Calculated properties

Task: estimate the DD-PBE0 on HSE06 geometries result for a Si vacancy defect (v(Si)) in β-trisilicon tetranitride (charge -3, spin 1/2, about Cs symmetry, nucleus: Si with 4 N at 1.66 to 1.74 Å, 1.66 Å from the atom with the most spin).
Answer: net spin on the atom (in its Voronoi cell) 0.005 electrons

Q: What does PBEsol on HSE06 geometries give for a Zn–Sn defect pair (Zn(Si)–Sn(Si)) in diamond cubic elemental silicon (charge -1, spin 1/2, about C3v symmetry, nucleus: Si with 4 Si at 2.35 to 2.36 Å, 5.99 Å from the atom with the most spin, mean of 3 alike)?
A: The net spin on the atom (in its Voronoi cell) is 0.013 electrons.

Q: What does PBEsol on HSE06 geometries give for a F–Al defect pair (F(O)–Al(Si)) in alpha-quartz silicon(IV) oxide (charge +1, spin 1/2, about C1 symmetry, nucleus: Si with 4 O at 1.59 to 1.65 Å, 1.65 Å from the atom with the most spin) (remark: HSE06, which gave the structure, may spread the hole too far)?
A: The net spin on the atom (in its Voronoi cell) is -0.006 electrons.

Q: What does HSE06 give for a H interstitial defect (H(i)) in rutile titanium(IV) oxide (P42/mnm, No. 136) (charge 0, spin 1/2, about C1 symmetry, nucleus: Ti with 6 O at 1.90 to 2.01 Å, 3.56 Å from the atom with the most spin)?
A: The net spin on the atom (in its Voronoi cell) is 0.017 electrons, the net s spin on the atom (in its PAW sphere) is 0.001 electrons, the net p spin on the atom (in its PAW sphere) is 0.001 electrons and the net d spin on the atom (in its PAW sphere) is 0.018 electrons.